## tetragonal VGaMg2P4 in No. 82, neutral Ga vacancy, 32 atoms/cell
r2SCAN+D3(BJ)-ATM results
calculated electronic gap between occupied and empty levels: 0.017 eV

## CdZnNbVO7 in P1, Al substituting for Cd, 1 in 4
B3LYP results
calculated electronic gap between occupied and empty levels: 2.546 eV
M_tot per cell: 1 Bohr magnetons
max. atomic spin moment m_s: 0.701 Bohr magnetons

## Al2AsSb in P3m1, neutral As vacancy, 36-atom cell
GGA-PBEsol results
calculated electronic gap between occupied and empty levels: 0.000 eV

## monoclinic W4Se5Te3 in No. 6, neutral antisite W on the Te sublattice (site 2 of 3), 24 atoms/cell
PBE0 results
calculated electronic gap between occupied and empty levels: 0.819 eV